First-principles data

Calculations on La2Fe3 in No. 164 with HISS yield a calculated band gap of 0.00 eV.
With r2SCAN, we obtain for an YPt4Ge(001) slab in No. 51 (6.8 Å film) a γ_surf of 1.04 J/m2.
Calculations on Sb_Ta in TaO in No. 221 (1 in 12) with HSE06 yield a substitution energy of 4.40 eV.
Calculations on La4PtSeTe2 in No. 74 with PET-MAD-S 1.6 (machine-learned potential) yield a cell volume per atom of 31.3 A^3/atom.
Calculations on V_Cl^{×} (next to 3 Cd) in a sheet of MgCd2Cl6 (27-atom cell) with HSE06 yield a calculated width of the largest electronic gap close to EF of 2.885 eV, a calculated gap between the highest occupied and lowest unoccupied levels of 1.241 eV, a net spin magnetisation per cell of 1 Bohr magnetons and a maximum spin magnetic moment on a single atom of 0.135 Bohr magnetons.
Calculations on Sc substituting for Hf in HfAuCu4 in F-43m (1 in 4) with r²SCAN+SOC yield a N(E) within ~0.4 eV of EF of 0.425 states/eV per atom.
Calculations on an IrCo2Al4(0001) slab in No. 166 (19.4 Å film) with HSE12s yield a vacuum work function of 4.54 eV.
Calculations on a sheet of Ga2SeS in Cm (2 layers) with HSE06+D3 (remark: doubtful) yield an IP of 6.15 eV.
With r2SCAN, we obtain for Cr_Mo (site 1 of 3) in TaW3Mo3N7 in No. 8 (1 in 9) a substitution energy of -1.07 eV.
Calculations on a SrPdSb(11-20) slab in No. 194 (4.5 Å film) with r2SCAN yield a N(E) within ~0.4 eV of EF of 0.759 states/eV per atom.
With r2SCAN, we obtain for the (100) surface of TlAuI6 in C2/m (21.6 Å film) a γ_surf of 0.16 J/m2.
With PBEsol, we obtain for CuCd2InS4 in No. 121 (remark: doubtful: the gap is so narrow that the bands may be inverted) an electron band mass of 0.05 m0.
Calculations on CoPtIr2Ge2Si6 in No. 6 with r2SCAN yield a ΔEf of -0.38 eV per atom.
With HSE06, we obtain for a HfH2Se2(010) slab in No. 12 (11.4 Å film) a vertical distance between the film's topmost and bottommost nuclei of 9.930 Å and a shortest nearest-neighbor distance of 0.745 Å.
Calculations on Ru3Rh2Co7 in P3m1 with PBEsol yield an elastic modulus C13 of 145.7 GPa, an elastic modulus C33 of 452.2 GPa, an elastic modulus C44 of 108.8 GPa, a maximum spin magnetic moment on a single atom of 1.736 Bohr magnetons and a Hill-averaged Poisson ratio of 0.288.
Calculations on Co_Ir^{×} in TaIrCoAl in No. 160 (32-atom cell) with PBEsol+DMFT yield a maximum long-time d-shell magnetic moment in the paramagnetic phase of 1.577 Bohr magnetons and a maximum short-time (τ = 0) d-shell moment of 1.880 Bohr magnetons.
With GW (G0W0 from HSE06), we obtain for ZnGaAlO4 in No. 74 a calculated band gap of 6.01 eV.
Calculations on ZrMn2B2 in I4/mmm with r2SCAN yield a N(E) within ~0.4 eV of EF of 0.595 states/eV per atom, a spin polarisation near the Fermi level of 13.43 % and a maximum spin magnetic moment on a single atom of 2.029 Bohr magnetons.
With r2SCAN, we obtain for InGa6P4Sb3 in No. 8 a unit-cell parameter a of 13.66 Å, a b of 4.092 Å, a unit-cell parameter c of 12.26 Å, a mass per unit volume of 4.977 g/cc, a mean NN distance of 2.437 Å and a ∠(a, c) of the conventional cell of 95.51 deg.
With HSE06, we obtain for a neutral O vacancy (4-fold site) in Na4MoN2O2 in P-1 (36-atom cell, from the pure elements) a formation energy E_f of 4.77 eV.
With PBEsol, we obtain for the (110) surface of HfCu2In in Fm-3m (4.5 Å film) a γ_surf of 1.54 J/m2.
With HISS, we obtain for the (10-10) surface of PdNiIn3 in P-3m1 (11.5 Å film) a vacuum work function of 4.50 eV.
Calculations on Ca2ScAg3 in No. 123 with HSE12s yield an incompressibility of 44 GPa.
With rev-vdW-DF2, we obtain for a SrAuZnSi2(100) slab in No. 119 (8.5 Å film) (remark: doubtful: it includes the strain energy of another functional's geometry) a γ_surf of 1.05 J/m2.
Calculations on SrRh4P3 in No. 123 with rVV10 yield a N(E) within ~0.4 eV of EF of 0.386 states/eV per atom.
Calculations on CaSrZnBi2 in No. 36 with AK13 yield an electron band mass of 0.15 m0.
With PBEsol, we obtain for Ag6AsPO6 in No. 146 an electron band mass of 0.96 m0.
With optPBE-vdW, we obtain for YCr4Cu3O12 in No. 204 a N(E) within ~0.4 eV of EF of 0.462 states/eV per atom, a spin polarisation near the Fermi level of 59.93 % and a maximum spin magnetic moment on a single atom of 1.973 Bohr magnetons.
Calculations on MnPtSe3S in No. 6 with HSE06 yield a maximum spin magnetic moment on a single atom of 3.711 Bohr magnetons.
Calculations on Sr4AsPClBr in P2/m with PBEsol yield an incompressibility of 32 GPa.
With r²SCAN+SOC, we obtain for a LaYGa2(110) slab in No. 123 (10.2 Å film) a N(E) within ~0.2 eV of EF of 0.672 states/eV per atom.
With r2SCAN, we obtain for Hf2PSe2 in R-3m a N(E) within ~0.2 eV of EF of 0.277 states/eV per atom.